compound & symmetry & system & functional & result \\
\hline
Zr$_{2}$TiSi$_{2}$ & P4/mbm & - & SG4 & DOS within ~0.4 eV of E$_{F}$ 0.843 states/eV per atom; ΔE$_{mix}$ vs. P4/mbm Ti$_{3}$Si$_{2}$ and P4/mbm Zr$_{3}$Si$_{2}$ -1.156 meV atom⁻¹ \\
Y$_{4}$SeS$_{2}$ & R-3m & Cl substituting for S (Cl$_{S}$), 1 in 8 & BEEF-vdW & DOS within ~0.4 eV of E$_{F}$ 0.618 states/eV per atom \\
TaSi$_{2}$C$_{3}$ & Cm & W substituting for Ta (W$_{Ta}$) (site 2 of 2), 1 in 6 & r²SCAN & DOS within ~0.4 eV of E$_{F}$ 0.230 states/eV per atom \\
HfPd$_{6}$Al & P4/mmm & - & r²SCAN+D3(BJ)-ATM & DOS within ~0.4 eV of E$_{F}$ 0.406 states/eV per atom \\
TiPdGe & P31m & - & optB88-vdW & DOS within ~0.4 eV of E$_{F}$ 0.664 states/eV per atom \\
Ni5Cu3In4 & P3m1 & Pd substituting for Cu (next to 5 In and 9 Ni), 1 in 9 & r²SCAN+rVV10 & DOS within ~0.4 eV of E$_{F}$ 0.537 states/eV per atom \\
La$_{5}$RuSn$_{2}$ & Pbam & - & HSE & DOS within ~0.4 eV of E$_{F}$ 0.691 states/eV per atom \\
Mo$_{7}$Ag & C2/m & Zn substituting for Ag (Zn$_{Ag}$), 1 in 4 & HISS & DOS within ~0.4 eV of E$_{F}$ 0.432 states/eV per atom \\
BaMg$_{6}$Ag$_{2}$ & P4/mmm & neutral Mg on the Ag site (Mg$_{Ag}$), 36-atom cell & HSE & DOS within ~0.4 eV of E$_{F}$ 0.439 states/eV per atom \\
La$_{2}$Pt$_{8}$P & Cm & neutral La vacancy (V$_{La}$), 33-atom cell & GGA-PBEsol & DOS within ~0.4 eV of E$_{F}$ 0.469 states/eV per atom \\
In$_{6}$N$_{3}$PAs$_{2}$ & P31m & - & HSE & DOS within ~0.4 eV of E$_{F}$ 0.098 states/eV per atom \\
CoGaGe & Pnma & As substituting for Ge (As$_{Ge}$), 12.5% As & r²SCAN & DOS within ~0.4 eV of E$_{F}$ 0.557 states/eV per atom \\